Calculated properties

According to hybrid DFT (HSE06), a Ca–C defect pair (Ca_Al–C_O) in α-Al2O3 [No. 167] (charge -1, spin 1, about C1 symmetry, nucleus: Al with 5 O at 1.87 to 2.03 Å and 1 C at 1.91 Å, 1.91 Å from the atom with the most spin) (remark: the isotropic part lacks core polarization) has a principal ²⁷Al hyperfine value (smallest in size) of -29.8 MHz, a principal ²⁷Al hyperfine value (middle in size) of -32.3 MHz and a principal ²⁷Al hyperfine value (largest in size) of -33.5 MHz.

According to hybrid DFT (HSE06), a vacancy–Y defect pair (Vac_N–Y_Al) in wurtzite AlN (charge 0, spin 1/2, about Cs symmetry, nucleus: Al with 4 N at 1.88 to 1.93 Å, 4.78 Å from the atom with the most spin) (remark: the isotropic part lacks core polarization) has a principal ²⁷Al hyperfine value (smallest in size) of 8.51 MHz, a principal ²⁷Al hyperfine value (middle in size) of 8.71 MHz and a principal ²⁷Al hyperfine value (largest in size) of 11.8 MHz.